DFT results

According to rev-vdW-DF2//r2SCAN+rVV10, methoxo(methyl)bis(methylcyclopentadienyl)hafnium adsorbed on a full inhibitor layer of ethanol (bound by EtOH → C2H5O* + ½ H2; 5.7 per nm²), less one molecule per cell, on bare Ru(0001) (1.57 nm² cell) (remark: not checked against measurements) has an energy change on adsorption of the intact molecule (negative if bound) of -0.57 eV.

At the DFT-HSE06 level, L12 Ni₃Ge (after r2SCAN structural relaxation) shows a product of bulk resistivity and electron mean free path, ρ₀λ, for constant mean free path of 35.0 ×10⁻¹⁶ Ω m².

According to r2SCAN+rVV10, P/N co-substituted rutile TiO₂ (1 Ti-site P and 1 O-site N per 8 f.u.) (lowest-energy config. found, stress = 0, SG P1, ideal rutile axes, a ≤ b) (remark: this method missed its lab check; the cell is polar, so this may be a frozen ferroelectric's response; undoped rutile TiO2 comes out much too soft) has a soft-mode frequency ωs in the a direction of 105 cm^-1, a b-axis soft-mode frequency of 105 cm^-1, a soft-mode frequency (E ∥ c) of 163 cm^-1, a soft-mode share of the a-axis lattice permittivity of 0.10, a fraction of the b-axis ionic permittivity due to the soft mode of 0.12 and a soft-mode fraction of the ionic dielectric constant along c of 0.19.

At the ωB97M-V//r2SCAN+rVV10 level, the reaction Zr(CH3)3* + F* + Al(CH3)3(g) → Zr(CH3)4* + AlF(CH3)2(g) at a top Zr atom (originally bonded to 6 F) on β-ZrF4(-111) (1.80 nm² cell) (remark: not checked against measurements) shows a reaction energy for uptake of the ligand of 1.66 eV.